According to WC, BaBiSe$_2$F (P4/nmm, tetragonal) has an average volume per atom of 27 Å³/atom.